Within PBEsol ΔSCF on HSE06 geometries, a Si atom (bonded to 3 O at 1.60 to 1.61 Å and 1 N at 1.73 Å; bonded to the added O; 0.8 Å into the amorphous SiO2 from the interface) at an N dangling bond (backed by two Si) with O in place of the N (charge 0; 0.1 Å into the amorphous SiO2 from the interface) in a stack of SiO2/Si(110) structure after nitridation (remark: atoms' shifts narrowly missed their lab check; one small model of the interface; the frozen core made Si's shifts 12% too large in test molecules; includes this model's interface dipole) is found to have a Si 2p XPS chemical shift from the mean binding energy inside the defect-free silicon of 2.56 eV, a silicon 2p chemical shift excluding final-state screening, referred to the average photoemission line inside the Si without the defect of 0.95 eV and a final-state relaxation part of the Si 2p chemical shift vs. the average line inside defect-free silicon of 1.61 eV.
Within RPBE//rev-vdW-DF2, the reaction Mo(CH2CHCH2)Cp(CO)2* + H* → Mo(CH2CHCH2)(CO)2* + CpH* on Mo(321) (remark: an adsorbate's ring lies on the surface, and has nearly left its metal; the barrier may be far too high, as the path may not begin at the reactant's lowest pose; only an estimate, as no saddle converged) is found to have a ΔE‡ from the separately adsorbed reactants of 1.24 eV.